HSEsol predicts that the (010) As2NNi2Sr2 surface (space group C2/m, monoclinic) (7.9 Å thick) (remark: doubtful: it includes the strain energy of another functional's geometry) has a surface energy of 0.97 J/m2.

HSE12s predicts that the (010) Au3Bi2Mg8 surface (space group Cmmm, orthorhombic) (21.9 Å thick) (remark: doubtful: it includes the strain energy of another functional's geometry) has a surface energy of 0.59 J/m2.

HSE06 gives the (100) surface of SrPt2GaGe (space group P4/nmm) (4.3 Å film) (remark: doubtful: it includes the strain energy of another functional's geometry) a surface energy of 0.86 J/m2.

HSE03 predicts that a substitutional W atom in Zr (zirconium) (space group Fm-3m, cubic) (site fraction 1/27) has a density of states within about 0.4 eV of the Fermi level of 1.273 states/eV per atom.

LDA gives a freestanding sheet of BiFS (space group P3m1, trigonal) (3-layer) (remark: doubtful) an electron affinity of 6.96 eV.

LDA predicts that the (110) CaGaPdSr surface (space group Amm2, orthorhombic) (10.7 Å thick) has a density of states within about 0.2 eV of the Fermi level of 0.746 states/eV per atom.

HSE12 gives the (001) surface of MgLa3Al (space group Cmcm) (10.9 Å film) a density of states within about 0.2 eV of the Fermi level of 0.655 states/eV per atom.

PBEsol predicts that Ag2TeS (space group Cmc21) has a density of states within about 0.2 eV of the Fermi level of 0.153 states/eV per atom, a shear modulus (Hill average) of 12.55 GPa, a Young's modulus (Hill average) of 35.07 GPa, a Poisson's ratio (Hill average) of 0.397, a longitudinal speed of sound in a polycrystal of 3.331 km/s and a transverse speed of sound in a polycrystal of 1.379 km/s.

PBEsol predicts that the (010) GaSi3Ti2 surface (space group Amm2, orthorhombic) (7.1 Å thick) has a surface energy of 2.23 J/m2.

PET-OMAD-S (machine-learned potential) gives a Hf-on-Zr substitution in WC-type zirconium monotelluride (site fraction 1/18) a substitution energy of 0.46 eV.

r²SCAN+SOC predicts that the (11-20) Ca2Ga2Mg2Sr surface (space group R-3m, rhombohedral) (12.1 Å thick) has a density of states within about 0.2 eV of the Fermi level of 0.566 states/eV per atom.

LDA predicts that CuNiRu2 (space group P4/mmm, tetragonal) (remark: doubtful: it includes the strain energy of another functional's geometry) has a formation energy of 0.28 eV/atom.

HSEsol predicts that a neutral Sc vacancy defect (site 1 of 4) in Al2GaN7Sc4 (space group Cm, monoclinic) (cell size N_atoms = 28) has a computed widest gap near the Fermi level of 1.433 eV and a computed gap between filled and empty levels of 0.000 eV.

HSE06 predicts that the (100) VW surface (space group P4/nmm, tetragonal) (9.2 Å thick) has a computed band gap of 0.00 eV.

LDA gives AuCo2Zr2 (space group P4/mbm, tetragonal) (remark: doubtful: it includes the strain energy of another functional's geometry) a formation energy of -0.50 eV/atom.

r²SCAN+SOC gives the (10-10) B6MoZr2 surface (space group P6/mmm, hexagonal) (9.3 Å thick) (remark: doubtful: it includes the strain energy of another functional's geometry) a surface energy of 2.66 J/m2.

MACE-MPA-0 (machine-learned potential) predicts that Se substituting for O (site 3 of 4) in Ti6O7 (space group C2/m) (1 in 14) has a substitution energy of 4.22 eV.

PET-OMat-S (machine-learned potential) predicts that Cu4Ni (space group I4/m, tetragonal) has an elastic constant C44 of 87.13 GPa, a Poisson's ratio (Hill average) of 0.335, a longitudinal speed of sound in a polycrystal of 5.095 km/s, a transverse speed of sound in a polycrystal of 2.539 km/s and an elastic Debye temperature of 375.4 K.

SevenNet-0+D3(BJ) (machine-learned potential) gives neutral H in an interstitial position in Li2HfF6 (lithium hexafluorohafnate) (space group P-31m, trigonal) (27-atom simulation cell, with respect to the elemental phases) (remark: doubtful: the cell's symmetry or starting geometry may have kept it from a lower structure) a formation energy of 2.40 eV.

BEEF-vdW gives Cu substituting for Au in Pd2AuGa2 (space group P4/mbm) (1 in 6) a density of states within about 0.4 eV of the Fermi level of 0.297 states/eV per atom.

r2SCAN predicts that Zn substituting for Pt (next to 6 Pd and 6 Pt) in YPt2Pd3 (space group C2/m) (1 in 12) has a lattice constant a of 9.824 Å, a lattice constant b of 5.672 Å, a lattice constant c of 7.799 Å, a mean distance from the doped site to its 12 nearest neighbours of 2.844 Å and a change in volume per atom of 0.033 %.

HSE06 predicts that CdF6MgRb2 (space group P4/mmm, tetragonal) has a lattice constant a of 5.997 Å and a lattice constant c of 4.312 Å.

r²SCAN+rVV10 predicts that a Ni-on-Ag substitution in AgCdLaP2 (space group P3m1, trigonal) (site fraction 1/9) has a net spin moment of the cell of 0.990 μB and a largest spin moment on one atom of 0.592 μB.

PBEsol gives the (100) surface of WMo3C4 (space group Pmn21) (4.3 Å film) a surface energy of 3.89 J/m2.